crystal & symmetry & case & theory & remark & result \\
\hline
WMo3Se8 & P-6m2 & - & HSE06@PBE & - & calculated band gap E_g 1.28 eV \\
Sr2AsH & P4/mmm & - & DFT-PBEsol & doubtful & mean density of states in a window of roughly ±0.2 eV centred on E_F 0.046 states/eV per atom \\
Cs2SnBrClI4 & I4mm & +1.5% biaxial strain in the (001) plane & DFT-r2SCAN & - & strain energy per atom 0.827 meV/atom; mean in-plane stress σ_∥ (positive = tensile) 0.223 GPa \\
WRe7 & Pmmm & +3% uniaxial strain along [100] & DFT (LDA) & - & calculated band gap E_g 0.00 eV \\
ordered Ta0.5Nb0.5 & Cmmm & on the lattice of TaW & DFT (LDA) & - & mean density of states in a window of roughly ±0.2 eV centred on E_F 1.262 states/eV per atom; mean Fermi speed 5.892 10⁵ m/s \\
Fe2Co4PbSi & R-3m & - & DFT-PBE & - & cell volume per atom 12.7 Å³ per atom \\
BaSrHf2O6 & P4/mmm & -0.8% biaxial strain in the (001) plane & DFT-PBE & - & cell parameter a 4.132 Å; c lattice constant 8.363 Å; calculated density 7.882 g/cm3; mean distance to the closest neighbouring atom 2.240 Å; shortest Hf–neighbor distance in the first coordination shell 2.064 Å; longest center-to-vertex distance in the Hf coordination polyhedron 2.118 Å \\
MnFe2 & P-3m1 & -4.5% biaxial strain in the (0001) plane, other dimensions held & PET-OMat-S (machine-learned potential) & without LO-TO splitting & highest optical phonon frequency at Γ 268 cm^-1 \\